Computed values

* BLa₂Pd₄Pt₂ (001) surface (I4/mmm), terminated by La₂Pt₂ over Pd₄B and, on the other side, terminated by Pd₄B over La₂Pt₂: DFT-r2SCAN average surface formation energy 1.22 J/m^2, azimuthally averaged mean surface stress (tensile > 0) 3.0 N/m